First-principles data

Within DD-PBE0 on HSE06 geometries, germanium-site cobalt in rutile GeO$_2$ (P4$_2$/mnm, No. 136) (charge -2, spin 3/2, about D2h symmetry, nucleus: Ge with 6 O at 1.81 to 1.93 Å, 2.84 Å from the atom with the most spin, mean of 2 alike) is found to have a quadrupole coupling eQVzz/h of ⁷³Ge of -32.0 MHz and a net spin on the atom (in its Voronoi cell) of -0.001 electrons.